DFT results

Q: What does r²SCAN ΔSCF on r²SCAN+rVV10 geometries give for an F atom (bonded to 2 Hf of the surface) of reacted hexafluorobutadiene (split into C4F5 (on O) and F (on Hf)) on aminated m-HfO2(001) surface with bridging NH2 and bridging OH coverages of 3.8 and 3.8 nm⁻², respectively (coverage 0.95 per nm²) (remark: its lab check passed, but had no case like this; the surface is metastable, as it has a lower form; other products may be lower)?
A: The core-level F 1s binding energy (from the vacuum level of the adsorbate-free surface, calibrated to one measured line) is 689.48 eV.